First-principles data

ordered Sr$_{0.5}$Ca$_{0.5}$Mg$_{2}$Al$_{2}$N$_{4}$ in P1, no. 1 | DFT-HSE06 | mean distance from Sr to its 6 nearest neighbours 2.738 Å
W$_{2}$NbS$_{3}$Se$_{3}$ in P3m1, no. 156, substitutional vanadium impurity at the Nb site, substituted fraction x = 1/4 | PET-OMat-S (machine-learned potential) (remark: doubtful: it includes the strain energy of another functional's geometry) | substitution energy 0.3 eV
Cu$_{2}$USr$_{2}$S$_{5}$ in C2/m, no. 12 | PBEsol+U | largest spin moment on one atom 1.872 μB
ordered Ba$_{0.5}$Sr$_{0.5}$Au$_{2}$, (100)-cut slab, t$_{film}$ ≈ 7 Å, surface ∥ parent {11-20}_hex, Ni replacing the outermost Au | DFT-HSE06 | magnetic moment 0.4 μB per atom
CmCl3 in P63/m, (10-10) surface, 19.1 Å film | DFT-HSE06 | magnetic moment 1.8 μB per atom
Mg2SiO4 in Fddd, (010) surface, 9.3 Å film | DFT-HSE06 | mean distance to the nearest neighbour 1.723 Å | distance between the film's outermost nuclei 8.807 Å | shortest distance between two atoms 1.595 Å
Pt$_{3}$CoPd$_{4}$Fe in Cm, no. 8 | DFT-r2SCAN | density of states within about 0.4 eV of the Fermi level 0.800 states/eV per atom | spin polarisation near the Fermi level -33.45 % | largest spin moment on one atom 3.417 μB
Hf$_{3}$Co$_{2}$Si$_{4}$ in C2/m, no. 12 | PET-OMat-S (machine-learned potential) | bulk modulus 163 GPa